Simulation summary

With r2SCAN meta-GGA, we obtain for BiLa₂O₂ in I4/mmm, #139 an E_form of -2.94 eV atom⁻¹.